First-principles data

With PBE0-D3(BJ)//ωB97X-D3(BJ), we obtain for gas-phase negative ion formation via e⁻ + SiH2ClI → SiH2Cl⁻ + I (remark: not checked against measurements) a thermodynamic threshold energy at 0 K of 1.38 eV. Calculations on dissociative ionization of gaseous Mo(CO)(PF3) by electron impact to give Mo(PF3) + CO⁺ + 2 e⁻ with B2GP-PLYP-D3(BJ)//ωB97X-D3(BJ) (remark: not checked against measurements; a ground state's spin is unsure) yield a thermodynamic threshold energy at 0 K of 16.14 eV. Calculations on the gas-phase dissociative ionization e⁻ + EtSH → CH3CHSH⁺ + H + 2 e⁻ (parent molecule: ethanethiol) with CCSD(T)//ωB97X-D3(BJ) (remark: not checked against measurements) yield a thermodynamic threshold energy at 0 K of 10.89 eV. With PBE0-D3(BJ)//ωB97X-D3(BJ), we obtain for the gas-phase dissociative ionization e⁻ + LaMe2(OH) → LaMe2⁺ + OH + 2 e⁻ (remark: not checked against measurements) a thermodynamic threshold energy at 0 K of 10.32 eV.